Calculated properties

tetragonal InCuSr2O3S (space group P4/nmm) was studied in HSE06, where its cell volume per atom equals 16 Å³ per atom.

monoclinic PbIn2HgCl4 (space group C2/m) was studied in SOGGA, where its cell volume per atom equals 28 Å³ per atom.